low-density a-InGaZnO4 model with ρ = 4.75 g·cm⁻³, In atom (neighbours O at 2.04, 2.06, 2.10 and 2.10 Å; nearest metal Zn at 3.03 Å; 4.46 Å from the defect) at an O vacancy (charge +1; the missing O was bonded to 2 In and 1 Ga; nearest metals In at 1.6 Å, Ga at 1.9 Å, Zn at 2.5 Å, In at 2.8 Å and Ga at 3.0 Å) by LAK on r2SCAN geometries (remark: not checked against measurements; a learned potential made the glass; the isotropic part lacks core polarization; this form is never the stable one in HSE06) -> ¹¹⁵In Fermi contact hyperfine coupling 80.0 MHz, smallest-magnitude eigenvalue of the In-115 hyperfine matrix 75.0 MHz, ¹¹⁵In hyperfine coupling tensor principal component (intermediate in magnitude) 76.0 MHz, ¹¹⁵In A-tensor principal value (largest by absolute value) 88.0 MHz
clean (0001) surface of ruthenium, C atom (in C3H9Si; bonded to 3 H and Si; one of 3 alike) of the adsorbed product of the step SiMe3(NMe2) → SiMe3* + NMe2*, coverage = 0.99/nm2 by RPBE ΔSCF on r2SCAN+rVV10 geometries (remark: not checked against measurements; the product may have lower forms) -> C 1s core-level shift vs. C bound to 3 H and Si in gas-phase DMATMS after adding the work function of the adsorbate-free surface -1.42 eV
β-Si3N4(10-10) with 4.5 NH2 and 4.5 NH per nm², Cl atom (no bond to the surface; accepting 3 H bonds from N) of reacted HCl (split into Cl (with no bond to the surface) and H (on N)), coverage 0.76 per nm² by r2SCAN+rVV10 (remark: other products may be lower) -> shortest accepted hydrogen-bond distance r(H···A) with N as donor 2.08 Å, z coordinate relative to the highest non-hydrogen atom of the slab without adsorbate 0.6 Å
Si(111), with one H on each top Si atom, etch step (*Si)3SiH + Br2(g) → (*Si)2SiHBr + *SiBr (Br2 breaking the Si-Si back bond), 1.15 nm² cell by rev-vdW-DF2//r2SCAN+rVV10 (remark: r2SCAN+rVV10 missed its lab check on barriers; a ligand bridges two atoms, which the equation doesn't show; a lower path may exist; other bonds change too) -> Ea,rev 0.32 eV
m-hafnium oxide, vacant oxygen site complexed with a nitrogen atom occupying an oxygen lattice site (Va(O)–N(O)), charge 0, spin 1/2, on the O site with 4 Hf at a mean 2.20 Å and the O site with 3 Hf at a mean 2.08 Å, about C1 symmetry, nucleus: Hf with 7 O at 2.05 to 2.25 Å, 3.37 Å from the atom with the most spin by hybrid DFT (HSE06) -> net unpaired spin inside the atomic Voronoi polyhedron 0.005 electrons, d contribution to the site's PAW-sphere spin magnetisation 0.005 electrons
the aqueous cleavage of the Si-O bond of Si(OH)3-OZr(OH)3 (a cluster model of a silicate of Zr) by water (helped by H3PO4), 3 further explicit waters, etchant at 1 mol/L, associative path by ωB97M-V/SMD//B3LYP-D4 (remark: this method missed its lab check; in ωB97M-V/SMD it lies below a neighboring minimum, so is no barrier from that side; includes the metal's uptake of water; the metal may hold too few waters; forms with a further bridge, which can be much lower, were left out) -> relative free energy of the second transition structure (H transfer) at 25 °C, with the sum of the isolated reactants set to zero 5.7 kJ mol⁻¹
O-terminated TiN(111) (1 ML of O on the sites of the next N layer, with H on one third of the O atoms), C atom (in C4HF5, which has no bond to the surface; bonded to 2 C and F) of reacted hexafluorobutadiene (split into C4HF5 (with H from the slab, with no bond to the surface) and HF (with H from the slab, with no bond to the surface)), coverage = 1.08/nm2 by r2SCAN ΔSCF on r2SCAN+rVV10 geometries (remark: not checked against measurements; an idealized termination; other products may be lower; a charge-transfer final state, so the main line may lie higher) -> core-level C 1s binding-energy shift (relative to C bonded to 2 C and F in gaseous C4F6, after adding the adsorbate-free surface's work function) -3.32 eV, final-state (screening) part of the C 1s shift (relative to C bonded to 2 C and F in gaseous C4F6, after adding the adsorbate-free surface's work function) -1.40 eV
α-cristobalite SiO2(101) surface with 4.9 single silanol groups per nm², band of the O-H stretch of weakly hydrogen-bonded OH bonded to Si (one mode per cell) at the reacting site after the step O-H* + Hf(OMe)4 → O-Hf(OMe)3* + MeOH, A_cell = 1.6 nm² by DFT-PBEsol (remark: not checked against measurements; the product may have lower forms) -> out-of-plane IR intensity per cell 9.3 km/mol